Y3C2Br (space group No. 164), (11-20) facet, 5.4 Å film by PET-OMat-S (machine-learned potential) → surface formation energy 1.36 J m-2
TiSiC2 (space group No. 156), (11-20) facet, 4.8 Å film by DFT-PBE → surface formation energy 2.09 J m-2
AgAl (space group No. 166), (11-20) facet, 8.8 Å film by PBE+D3(BJ) (remark: doubtful: it includes the strain energy of another functional's geometry) → surface formation energy 1.39 J m-2
MgCd4Te5 (space group No. 44), (100) facet, 9.3 Å film by DFT-PBE → surface formation energy 0.22 J m-2
Mg4SSe3 (space group No. 160), (11-20) facet, 6.2 Å film by DFT (LDA) → surface formation energy 0.63 J m-2
MnFe2 (space group P-3m1), (0001) surface, 4.8 Å film by DFT-PBE (remark: doubtful: it includes the strain energy of another functional's geometry) → surface formation energy 2.84 J m-2
InGaAlAs3 (space group No. 156), (11-20) facet, 4.2 Å film by DFT (LDA) (remark: doubtful: it includes the strain energy of another functional's geometry) → surface formation energy 0.64 J m-2
TiTaCo2Si2 (space group No. 31), (100) facet, 3.6 Å film by PET-OMat-S (machine-learned potential) → surface formation energy 2.18 J m-2